First-principles data

According to r²SCAN with spin-orbit coupling, As3 Sb1 Te6 (P21/m) has an inversion energy by r2SCAN (negative if inverted) of 0.48 eV. At the r²SCAN with spin-orbit coupling level, Cl2 Ge1 Sc2 (R-3m) shows an inversion energy by r2SCAN (negative if inverted) of 0.69 eV. According to r²SCAN with spin-orbit coupling, rock-salt LuBi (Fm-3m) has an inversion energy by r2SCAN (negative if inverted) of -0.29 eV. According to r²SCAN with spin-orbit coupling, I2 Lu2 Si1 (R-3m) has an inversion energy by r2SCAN (negative if inverted) of 0.73 eV. According to r²SCAN with spin-orbit coupling, rhombohedral bismuth(III) selenide has an inversion energy by r2SCAN (negative if inverted) of 0.05 eV. At the r²SCAN with spin-orbit coupling level, Al4Sb3As (P-43m) shows an inversion energy by r2SCAN (negative if inverted) of 1.13 eV. According to r²SCAN with spin-orbit coupling, Ag1 Sc2 Tl1 (Fm-3m) has an inversion energy by r2SCAN (negative if inverted) of -0.35 eV. At the r²SCAN with spin-orbit coupling level, scrutinyite (lead(IV) oxide) shows an inversion energy by r2SCAN (negative if inverted) of -0.18 eV. According to r²SCAN with spin-orbit coupling, La2Ge2Se (R-3m) has an inversion energy by r2SCAN (negative if inverted) of -0.66 eV. At the r²SCAN with spin-orbit coupling level, LaHfRh (P4/nmm) shows an inversion energy by r2SCAN (negative if inverted) of -1.48 eV. At the r²SCAN with spin-orbit coupling level, Hg2SnSiAs4 (I-4) shows an inversion energy by r2SCAN (negative if inverted) of -0.37 eV. At the r²SCAN with spin-orbit coupling level, ordered AlSb0.125As0.875 (F-43m) shows an inversion energy by r2SCAN (negative if inverted) of 1.24 eV. At the r²SCAN with spin-orbit coupling level, Pb6 Se5 (C2/m) shows an inversion energy by r2SCAN (negative if inverted) of -0.29 eV. At the r²SCAN with spin-orbit coupling level, rock salt lanthanum arsenide (Fm-3m) shows an inversion energy by r2SCAN (negative if inverted) of 0.27 eV. According to r²SCAN with spin-orbit coupling, Br12 La7 P1 (R-3) has an inversion energy by r2SCAN (negative if inverted) of 0.06 eV. At the r²SCAN with spin-orbit coupling level, Sb3 Se1 Te2 (P-3m1) shows an inversion energy by r2SCAN (negative if inverted) of -0.38 eV.